Q: What does DFT-PBEsol give for In2GaAlS6 (space group P-6m2)?
A: The lattice parameter a is 3.948 Å, the unit cell dimension c is 15.30 Å, the density ρ is 4.171 g/cm3, the mean nearest-neighbor separation is 2.429 Å, the minimum distance from S to its nearest neighbors is 2.279 Å and the longest S–X distance (X = first-shell neighbor) is 2.655 Å.